{"compound": "LiBiCl4", "system": "sheet", "method": "r²SCAN", "electron effective mass [electron masses]": 0.52}